Calculated properties

Compound  Case  Theory  Remark  Result
reaction Hf(N(CH3)2)3Cp(NH)* → Hf(N(CH3)2)2Cp(NH)* + N(CH3)2* on Hf/N-terminated HfN(100)  -  r2SCAN+rVV10//rev-vdW-DF2  the same calculation in rev-vdW-DF2 missed its lab check  activation energy (E_a) relative to the adsorbed reactant state 0.51 eV
Si2Cl6(ads) → SiCl2SiCl3(ads) + Cl(ads) on Si-terminated IrSi(011), axes b < a < c, at an P precoverage of 10.2 nm⁻²  in-plane cell area 1.57 nm²  RPBE//rev-vdW-DF2  the saddle has no imaginary mode on a rigid slab; DFT didn't follow the whole path; the reactant is unbound in this method, so this means little  activation energy (E_a) relative to the adsorbed reactant state 1.02 eV
reaction RuCp2* → Ru(cyclo[CCHCHCHCH])(Cp)* + H* on Al/Ru-terminated RuAl(110)  -  optB88-vdW//rev-vdW-DF2  the same calculation in rev-vdW-DF2 missed its lab check  activation energy (E_a) relative to the adsorbed reactant state 0.32 eV; saddle-point energy with respect to the gaseous reactant -0.55 eV
reaction TiCpCl3* → TiCl3* + (Cp)* on Al-terminated γ-TiAl(110) precovered with 7.3 CH3 per nm²  in-plane cell area 1.37 nm²  RPBE//rev-vdW-DF2  the surface itself rearranges; may include the slab's own magnetism; the layer rearranges into a lower form than its reference; the saddle has no imaginary mode on a rigid slab; the program warned about an electronic state; counts from the reactant's rearranged layer; a lower path may have been missed; DFT didn't follow the whole path; the reactant is unbound in this method, so this means little  activation energy (E_a) relative to the adsorbed reactant state 1.86 eV
loss of one H atom from adsorbed CH3CH2I to the Pt(111) surface, leaving CH3CHI* and H*  -  optB88-vdW//rev-vdW-DF2  the same calculation in rev-vdW-DF2 missed its lab check  activation energy (E_a) relative to the adsorbed reactant state 1.08 eV; saddle-point energy with respect to the gaseous reactant -0.11 eV
reaction Rh(cod)(Cp)* → Rh(Cp)* + cod* on Rh(111) precovered with 5.1 H per nm²  1.57 nm² cell, cod: 1,5-cyclooctadiene  RPBE//rev-vdW-DF2  DFT didn't follow the whole path; the reactant is unbound in this method, so this means little  activation energy (E_a) relative to the adsorbed reactant state 1.97 eV
Ta(HI)NI3* decomposition to TaNI3* and HI* over the N-terminated (10-11) facet of epsilon-TaN  -  RPBE//rev-vdW-DF2  only an estimate, as no saddle converged  activation energy (E_a) relative to the adsorbed reactant state 0.28 eV
elementary step Ru(acac)2(CO)2(ads) → Ru(acac)(CO)2(ads) + acac(ads) on NH-precovered Ru(0001) (5.7 NH/nm²)  1.59 nm² cell, acac: acetylacetonate  RPBE//rev-vdW-DF2  DFT didn't follow the whole path; the reactant is unbound in this method, so this means little  activation energy (E_a) relative to the adsorbed reactant state 0.72 eV